First-principles data

1. W₂Ta₂S₇Te [P1], Nb substitutional on Ta (Nb_Ta) (4-fold site), 1 in every 4 substituted: r2SCAN+D3(BJ) substitution energy -0.12 eV
2. Al₄Ga₄PAs₇ [R3], In substitutional on Al (In_Al) (site 2 of 2), 1 in every 8 substituted: r2SCAN substitution energy 0.46 eV
3. Sr7Ag3 [P63mc], Au substituting for Ag, 1 in 12: PET-OMat-S (machine-learned potential) substitution energy -1.07 eV
4. Hf₂S₂SeTe [P1], N substitutional on S (N_S) (site 2 of 4), 1 in every 8 substituted: PET-OMat-S (machine-learned potential) (remark: doubtful: it includes the strain energy of another functional's geometry) substitution energy 1.01 eV
5. ScAsTe [P4/nmm], Si substitutional on As (Si_As), 1 in every 8 substituted: r2SCAN+SOC (remark: doubtful) substitution energy 0.72 eV
6. Ga₃AgAu₄La₂ [C222], In substitutional on Au (In_Au) (site 2 of 3), 1 in every 12 substituted: MACE-MPA-0 (machine-learned potential) substitution energy 0.38 eV
7. Zr₂Hf₂N₃ [Cm], C substitutional on N (C_N) (site 3 of 6), 1 in every 18 substituted: r2SCAN substitution energy 1.67 eV
8. aluminium diboride [P6/mmm], P substitutional on B (P_B), 1 in every 48 substituted: optB86b-vdW (remark: doubtful: it includes the strain energy of another functional's geometry) substitution energy 2.69 eV
9. GaIrCa₂O₆ [C2/m], Si substitutional on Ga (Si_Ga), 1 in every 4 substituted: PET-OMat-S (machine-learned potential) substitution energy -2.28 eV
10. Zn₂Hg₂Cd₃S₇ [Cm], Bi substitutional on Hg (Bi_Hg) (site 1 of 2), 1 in every 6 substituted: vdW-DF3-opt2 (remark: doubtful: it includes the strain energy of another functional's geometry) substitution energy 0.71 eV
11. Sc₂AsSb [P4/mmm], Se substitutional on As (Se_As), 1 in every 8 substituted: r2SCAN+rVV10 substitution energy -1.07 eV
12. dicalcium cuprate [Immm], Cd substitutional on Ca (Cd_Ca), 1 in every 10 substituted: r2SCAN+SOC (remark: doubtful: it includes the strain energy of another functional's geometry) substitution energy 4.27 eV